DFT results

r2SCAN+U run on CuMoO4 (cupric molybdate) [C2/c] finished: ρ = 3.76 g/cm³
r2SCAN run on Zn4CuNi3 (104) surface [P4/mmm], spin polarization neglected finished: workfunction = 4.84 eV